First-principles data

We ran hybrid DFT (HSE06) on F on O's site next to Mg on Hf's site in HfO2 [Pca21] (remark: the host may rearrange around F_O–Mg_Hf(+1)) and found that its spin magnetic moment in the +1 charge state is 0 μB.
When oxygen-site sulfur paired with a gallium interstitial in β-Ga2O3 is calculated with hybrid DFT (HSE06), the spin magnetic moment in the +1 charge state is 0 μB.